Calculated properties

[r2SCAN+rVV10 with HSE06 band edges] rhombohedral RbTbS2(10-14)/cubic Mg2Si(111) heterojunction (remark: 4f levels left out): valence band discontinuity ΔEv (positive if higher in RbTbS2) = -2.47 eV, conduction band discontinuity ΔEc (positive if higher in RbTbS2) = 0.113 eV
[r2SCAN+rVV10 with HSE06 band edges] trigonal CaMg2As2(10-11)/cubic InP(100) heterojunction: valence band discontinuity ΔEv (positive if higher in CaMg2As2) = 0.286 eV, conduction band discontinuity ΔEc (positive if higher in CaMg2As2) = 0.746 eV
[r2SCAN+rVV10 with HSE06 band edges] cubic YNiBi(110)/cubic HfPdSn(110) heterojunction: valence band discontinuity ΔEv (positive if higher in YNiBi) = 0.157 eV, conduction band discontinuity ΔEc (positive if higher in YNiBi) = -0.205 eV
[r2SCAN+rVV10 with HSE06 band edges] orthorhombic RuGa2(001)/orthorhombic BaCl2(001) heterojunction: valence band discontinuity ΔEv (positive if higher in RuGa2) = 3.83 eV, conduction band discontinuity ΔEc (positive if higher in RuGa2) = -1.83 eV
[r2SCAN+rVV10 with HSE06 band edges] P42/mnm Bi2MgO6(110) on F-43m GaAs(110): valence band discontinuity ΔEv (positive if higher in Bi2MgO6) = -1.47 eV, conduction band discontinuity ΔEc (positive if higher in Bi2MgO6) = -1.70 eV
[r2SCAN+rVV10 with HSE06 band edges] tetragonal InGaP2(112) [zincblende (110)]/orthorhombic LaGaO3(100) heterojunction: valence band discontinuity ΔEv (positive if higher in InGaP2) = 3.44 eV, conduction band discontinuity ΔEc (positive if higher in InGaP2) = -0.288 eV
[r2SCAN+rVV10 with HSE06 band edges] tetragonal Cu2CdSiTe4(001)/cubic InP(110) heterojunction: valence band discontinuity ΔEv (positive if higher in Cu2CdSiTe4) = 0.751 eV, conduction band discontinuity ΔEc (positive if higher in Cu2CdSiTe4) = 0.509 eV
[r2SCAN+rVV10 with HSE06 band edges] rhombohedral RbLaSe2(0001)/trigonal Pr2O3(0001) heterojunction (remark: 4f levels left out): valence band discontinuity ΔEv (positive if higher in RbLaSe2) = 3.79 eV, conduction band discontinuity ΔEc (positive if higher in RbLaSe2) = 1.46 eV